Calculated properties

G0W0@ωB97X-D3(BJ)//ωB97X-D3(BJ) gives gaseous SnCl2(NEtMe) (name: dichloro(ethylmethylamido)tin) (remark: not checked against measurements) a negative of the energy of occupied level 25 relative to vacuum, counted from the highest, degenerate levels grouped of 24.9 eV, a negative of the energy of occupied level 26 relative to vacuum, counted from the highest, degenerate levels grouped of 28.9 eV and a negative of the energy of occupied level 27 relative to vacuum, counted from the highest, degenerate levels grouped of 29.8 eV.

G0W0@ωB97X-D3(BJ)//ωB97X-D3(BJ) gives gaseous TiCl4(thf) (name: tetrachloro(tetrahydrofuran)titanium) (remark: not checked against measurements) a negative of the energy of occupied level 25 relative to vacuum, counted from the highest, degenerate levels grouped of 32.9 eV.